First-principles data

OFR2 predicts that HfTi2Pt [Ama2] has a density of states within about 0.2 eV of the Fermi level of 1.222 states/eV per atom.
PBEsol predicts that MnCoZn2 [I4/mmm] has a density of states within about 0.2 eV of the Fermi level of 0.548 states/eV per atom, a mean Fermi velocity of 4.210 10⁵ m/s, a spin polarisation near the Fermi level of -38.01 %, a shear modulus (Hill average) of 54.87 GPa, a Young's modulus (Hill average) of 146.2 GPa and an elastic constant C11 of 177.0 GPa.
r²SCAN predicts that FeS [P63/mmc] has a density of states within about 0.2 eV of the Fermi level of 0.807 states/eV per atom, a shear modulus (Hill average) of 99.54 GPa, a Young's modulus (Hill average) of 249.8 GPa, an elastic constant C11 of 292.3 GPa, an elastic constant C12 of 108.2 GPa and an elastic constant C13 of 96.59 GPa.
vdW-DF3-opt2 gives SrPd2B2 [Fddd] a density of states within about 0.2 eV of the Fermi level of 0.448 states/eV per atom.
r²SCAN gives CoIr2Zn [P4mm] a density of states within about 0.2 eV of the Fermi level of 0.795 states/eV per atom, a mean Fermi velocity of 3.497 10⁵ m/s, a spin polarisation near the Fermi level of -1.62 % and a largest spin moment on one atom of 1.783 μB.
HSE06 gives Cd2SeTe [P4/nmm] (+3% uniaxial strain along [100]) a density of states within about 0.2 eV of the Fermi level of 0.110 states/eV per atom.
PBEsol predicts that CaBi2NbO6 [R3] has a density of states within about 0.2 eV of the Fermi level of 0.217 states/eV per atom.
HSEsol gives CaLaAuCd [F-43m] a density of states within about 0.2 eV of the Fermi level of 0.550 states/eV per atom and a mean Fermi velocity of 5.085 10⁵ m/s.
PBEsol gives KBe4As2P [R-3m] (with the lattice vectors of RbBe4As2P) a density of states within about 0.2 eV of the Fermi level of 0.059 states/eV per atom.
r²SCAN predicts that Mn5Rh [P4/mmm] has a density of states within about 0.2 eV of the Fermi level of 0.710 states/eV per atom, a spin polarisation near the Fermi level of -48.09 %, a shear modulus (Hill average) of 46.97 GPa, a Young's modulus (Hill average) of 121.0 GPa, an elastic constant C11 of 135.3 GPa and an elastic constant C12 of 78.69 GPa.
PBEsol gives BaRhSO6 [P312] a density of states within about 0.2 eV of the Fermi level of 0.543 states/eV per atom, a spin polarisation near the Fermi level of -53.82 % and a largest spin moment on one atom of 0.496 μB.
r²SCAN gives CoPt3Ni4 [Imm2] (+1% biaxial strain in the (100) plane) a density of states within about 0.2 eV of the Fermi level of 0.897 states/eV per atom, a spin polarisation near the Fermi level of -71.98 %, a largest spin moment on one atom of 2.201 μB, an energy relative to the unstrained cell of 2.249 meV/atom and a mean in-plane stress, positive in tension of 2.746 GPa.
vdW-DF-cx predicts that SrNiRuGe2 [I-4m2] has a density of states within about 0.2 eV of the Fermi level of 0.378 states/eV per atom.
WC predicts that FeNiZn4Cd2 [P4/mmm] has a density of states within about 0.2 eV of the Fermi level of 0.492 states/eV per atom, a spin polarisation near the Fermi level of -31.45 % and a largest spin moment on one atom of 2.246 μB.
TPSS gives ZrSeTe [C2/m] (+1.6% strain applied along the [010] axis) a density of states within about 0.2 eV of the Fermi level of 0.107 states/eV per atom.
r²SCAN gives Li2AgSb [Amm2] (on the lattice of In2AgSb) a density of states within about 0.2 eV of the Fermi level of 0.239 states/eV per atom and a mean Fermi velocity of 3.797 10⁵ m/s.
rMS-RPBEl predicts that MnRh4CuGa2 [P4/mmm] has a density of states within about 0.2 eV of the Fermi level of 0.757 states/eV per atom, a spin polarisation near the Fermi level of 46.15 % and a largest spin moment on one atom of 3.607 μB.
SCAN predicts that VWTa2C4 [R-3m] has a density of states within about 0.2 eV of the Fermi level of 0.346 states/eV per atom.
PBEsol predicts that Pd4Cu3Sn2 [C2/m] has a density of states within about 0.2 eV of the Fermi level of 0.281 states/eV per atom.
r²SCAN gives Cs2PtF5 [P4/mmm] a density of states within about 0.2 eV of the Fermi level of 0.061 states/eV per atom.
optPBE-vdW predicts that Nb2W5 [R-3m] has a density of states within about 0.2 eV of the Fermi level of 0.426 states/eV per atom.
rSCAN predicts that Hf2NbSb [P4/mmm] has a density of states within about 0.2 eV of the Fermi level of 0.579 states/eV per atom and a mean Fermi velocity of 4.523 10⁵ m/s.
PBEsol predicts that PdZnO2 [R-3m] (+1.8% shear, axes [1-100] and [0001]) has a density of states within about 0.2 eV of the Fermi level of 0.671 states/eV per atom, a mean Fermi velocity of 3.782 10⁵ m/s, an energy relative to the unstrained cell of 0.547 meV/atom and a shear stress of 0.862 GPa.
PBEsol gives La2Sc4Sb2S [Cm] a density of states within about 0.2 eV of the Fermi level of 1.002 states/eV per atom.